formula, space group, case, method, result
monoclinic VInTe4, "P2/m, #10", -, DFT-r2SCAN, density of states within about 0.2 eV of the Fermi level 0.650 states/eV per atom; spin polarisation near the Fermi level 14.83 %; largest spin moment on one atom 1.551 μB
orthorhombic AuPd2, "Immm, #71", +4.5% shear strain between [100] and [010], DFT-r2SCAN, density of states within about 0.2 eV of the Fermi level 1.213 states/eV per atom; energy relative to the unstrained cell 7.050 meV/atom; shear stress 3.134 GPa